DFT results

Task: estimate the a collision-limit estimate on ωB97M(2)//PBE0-D3(BJ) result for the gas-phase reaction HfBr(NMe2)3 → HfBr(NMe2)2 + NMe2 (remark: not checked against measurements).
Answer: upper limit of log10 k∞ (k∞ in s⁻¹) at 200 °C -24.9, upper limit of log10 k∞ (k∞ in s⁻¹) at 300 °C -17.0 and upper limit of log10 k∞ (k∞ in s⁻¹) at 400 °C -11.4

Task: estimate the r2SCAN+rVV10 result for the reaction iPrOH → C3H7O* + H* (by C-H scission; iPrOH = isopropanol) on clean Mo(110) surface (1.12 nm² periodic slab model) (remark: not checked against measurements).
Answer: ΔE, separated reactants → adsorbed products, annealed surface -1.85 eV

Task: estimate the LC-ωPBE-D3(BJ)/SMD//B3LYP-D4 result for Si(OH)₂F–CH₃ + F⁻(aq) (Si–C cleavage, low-k OSG cluster model) (plus 3 explicit H2O, etchant conc. 1 M, proceeding associatively) (remark: this method missed its lab check).
Answer: ΔG‡ at 25 °C (maximum rise in G from the reactants or any prior minimum) 188.3 kJ/mol and log₁₀(k_TST/s⁻¹) per bond (25 °C, [etchant] = 1 M) -20.2

Task: estimate the LAK on r2SCAN geometries result for a Ga atom (neighbours O at 1.82, 1.83, 1.84 and 1.86 Å; nearest metal Zn at 2.91 Å; 2.6 Å from the defect) at interstitial H (charge 0; as H on metal; nearest metals Zn at 1.7 Å, In at 2.3 Å, Zn at 2.5 Å, Ga at 2.6 Å and Ga at 3.2 Å) in amorphous In-Ga-Zn oxide (In:Ga:Zn = 1:3:6) (remark: a learned potential made the glass; the structure isn't a minimum in HSE06; the isotropic part lacks core polarization; this form is never the stable one in HSE06).
Answer: A_iso(⁶⁹Ga) -23.1 MHz, smallest-magnitude principal value of the ⁶⁹Ga hyperfine tensor -22.4 MHz, principal ⁶⁹Ga hyperfine coupling constant of intermediate magnitude -23.1 MHz and ⁶⁹Ga hyperfine principal value (largest in magnitude) -23.8 MHz

Task: estimate the ωB97M-V/SMD//B3LYP-D4 with no outer waters result for the aqueous conversion of [In(N2H5)(OH)(H2O)4]³⁺ (octahedral, singlet, ligand bound by 1 amine N, protonated at amine N) to [In(N2H4)(H2O)6]³⁺ (pentagonal bipyramidal, singlet, ligand bound by 1 amine N) (balanced by liquid water; ligand, in any protonation state: hydrazine) (remark: not checked against measurements).
Answer: standard free energy change ΔG° at 25 °C 12.2 kJ/mol

Q: What does r2SCAN + Landauer transport give for Σ3 (112)[11̄0] symmetric tilt grain boundary of CsCl-structured RuAl with substitutional Ru on Al sites (GB solute coverage = 1.15 atoms nm⁻²) (remark: this method missed its lab check on pure metals' clean boundaries; may not be converged)?
A: The Δγ_GB (specific resistance change from the clean GB) is 0.176 fΩ m², the resistance-area product is 0.831 fΩ m², the mean reflection coefficient for electrons is 53.1 % and the area-normalized Landauer conductance is 0.6389 ×10¹⁵ S/m².

Task: estimate the transition-state theory on ωB97M-V//r2SCAN+rVV10 result for the reaction O-H* + Hf(OtBu)4 → O-Hf(OtBu)3* + tBuOH (Hf(OtBu)4 = tetrakis(tert-butoxo)hafnium) at a full inhibitor layer of acetic acid (bound by AcOH + OH* → C2H3O2* + H2O; 3.4 per nm²) on amorphous SiO₂ surface with an OH density of 4.1 nm⁻² (surface cell area 1.45 nm², p = 10 Pa) (remark: not checked against measurements; an unconfirmed saddle; one patch of a glass that a learned potential made; the separated products may be too high; the slab has a lower form; with estimated vibrations).
Answer: log10 of net reaction events per site per second at 150 °C, disregarding competing reactions 1.4, log10 of net reaction events per site per second at 250 °C, disregarding competing reactions 0.0 and log10 of net reaction events per site per second at 350 °C, disregarding competing reactions -1.0

Q: What does HSE06 on r2SCAN geometries give for an O atom (neighbours Ga at 1.82 Å (which has 4 O), Ga at 1.92 Å (5 O), Ga at 1.93 Å (6 O); 2.81 Å from the defect) at an O vacancy (charge +1; the missing O was bonded to 3 Ga; nearest metals Ga at 1.9 Å, Ga at 2.0 Å, Ga at 2.2 Å, Ga at 3.1 Å and Ga at 3.3 Å) in amorphous Ga2O3 (remark: not checked against measurements; a learned potential made the glass; this form is never the stable one in HSE06)?
A: The ¹⁷O a_iso is -42.4 MHz, the principal value of A(¹⁷O) with the smallest magnitude is -33.5 MHz, the ¹⁷O hyperfine coupling A_yy (intermediate-magnitude principal value) is -34.1 MHz and the principal value of A(¹⁷O) with the largest magnitude is -59.6 MHz.

Task: estimate the transition-state theory with Eckart tunneling on r2SCAN-D4//ωB97X-D3(BJ) result for the exchange reaction Pt(CH₂CHCH₂)₂(g) + Zn(C₂H₅)₂(g) → Pt(CH₂CHCH₂)(C₂H₅)(g) + Zn(CH₂CHCH₂)(C₂H₅)(g) (remark: not checked against measurements).
Answer: decadic logarithm of the reaction rate constant in cm³ per molecule per second at 100 °C in the high-pressure limit -21.6, decadic logarithm of the reaction rate constant in cm³ per molecule per second at 200 °C in the high-pressure limit -19.1, decadic logarithm of the reaction rate constant in cm³ per molecule per second at 300 °C in the high-pressure limit -18.3 and decadic logarithm of the reaction rate constant in cm³ per molecule per second at 400 °C in the high-pressure limit -17.8

Task: estimate the DFT (r2SCAN) result for interstitial oxygen in amorphous InGaZnO₄ (charge -2, as an oxide ion, with O bonded to Ga at 1.98 Å, In at 2.09 Å, Zn at 2.09 Å, In at 2.38 Å) (remark: a learned potential made the glass).
Answer: maximum harmonic wavenumber ν̃_max of the defect atoms, host held fixed 520 cm-1 and net Bader charge of that oxygen atom -1.30 e

Q: What does hybrid DFT (HSE06) give for a single H2O inserted into amorphous In-Ga-Zn oxide (3:2:1 cation ratio) as an intact molecule or an OH pair (at a site beside a void where it rests at charge 0 as two hydroxyls, with O bonded to Ga at 1.88 Å, In at 2.24 Å, and O bonded to Ga at 1.98 Å, In at 2.19 Å, In at 2.37 Å, Fermi level at the conduction band minimum, against water vapour) (remark: a learned potential made the glass; not checked against measurements, and a related check on crystals missed; without dispersion; one site in one model)?
A: The formation energy in charge state 0 is -1.05 eV.

Task: estimate the r2SCAN+rVV10 result for Hf₀.₅Zr₀.₅O₂ with the monoclinic P21/c structure, Cr acceptors on 6.25% of the cation sublattice, O-site vacancies (1.56%) providing charge compensation (cell and ions relaxed to zero stress, single Hf₁₅Zr₁₅Cr₂O₆₃ SQS cell).
Answer: mass density ρ 7.757 g cm⁻³ and effective polar-mode frequency 349 cm-1

Task: estimate the ωB97M-V with measured sublimation enthalpies result for the reaction RuCp2(g) + 10 O2(g) → Ru(s) + 10 CO2(g) + 5 H2(g) (remark: this method missed its lab check).
Answer: change in enthalpy on reaction, ΔH, at 298 K -42.28 eV

Task: estimate the r2SCAN+rVV10 result for a gain peak (mostly the Si-H stretch of SiH2 bonded to Cl and Ge) in the infrared difference spectrum (after less before, reacting groups only, field normal to the surface, 20 cm-1 line width) of the step SiH2Cl2(g) → SiH2Cl* + Cl* (at neighbouring atoms of two dimers in one row (bare Ge and bare Ge)) on Si (001) (2×1 phase, H-capped elsewhere) (slab model with a cell area of 2.4 nm²) (remark: not checked against measurements; this method's intensities are noisy on Si and Ge, and weak ones by twofold or more; the product may have lower forms).
Answer: height-matched single-line IR intensity gained per simulation cell 28 km/mol

Q: What does RPBE give for Cl substituting for Ni at the Σ7 (321)[-111] symmetric tilt grain boundary in CsCl-type NiAl (one solute atom per 0.92 nm²) (remark: not checked against measurements)?
A: The Rice-Wang change in work of separation per solute atom, solute at its most stable site on either fracture surface (negative if embrittling) is -3.89 eV.

Q: What does r2SCAN+rVV10 give for wurtzite AlN with Ca on 25% of the cation sites and Ta on 12.5% of the cation sites (stress-free, one quasi-random Al30Ca12Ta6N48 cell) (remark: this method missed its lab check)?
A: The thickness coupling coefficient kt² is 22.0 %.